Calculated properties

formula  method  remark  bond strength (BDE, 0 K) [eV]
the gas-phase dissociation GeHBr2 → GeBr2 + H  r²SCAN-D4//ωB97X-D3(BJ)  not checked against measurements  1.46